Computed values

crystal; system; method; remark; lower limit of log10 of the uptake rate on oxidised Cu over that on SiOCH (150 °C); lower limit of log10 of the uptake rate on oxidised Cu over that on SiOCH (250 °C); lower limit of log10 of the uptake rate on oxidised Cu over that on SiOCH (350 °C); upper limit of log10 of the uptake rate on oxidised Cu over that on SiOCH (150 °C); upper limit of log10 of the uptake rate on oxidised Cu over that on SiOCH (250 °C); upper limit of log10 of the uptake rate on oxidised Cu over that on SiOCH (350 °C)
OH-terminated Cu2O(100) (5.6 bridging groups per nm², a model for native Cu oxide) relative to methyl-terminated amorphous SiO2 (2.8 Si-CH3 and 1.4 OH per nm², a model for SiOCH); "initial uptake of tricarbonyl(trimethylenemethane)ruthenium after the inhibitor bis(dimethylamino)dimethylsilane (100 Pa; a full layer wherever it stays), precursor pressure of 10 Pa"; transition-state theory on r2SCAN+rVV10 (no better than guessing on published processes); "this method missed its lab check on sticking probabilities; first steps on ideal surfaces, not a film's selectivity; one patch of a glass that a learned potential made; the limits are for a further step that takes 1 s or no time; the slab may have a lower form; this approach missed its lab check on selectivity; uptake on SiOCH may be too high; uptake on oxidised Cu is rough"; 3.3; 3.6; 2.9; 8.7; 7.0; 5.8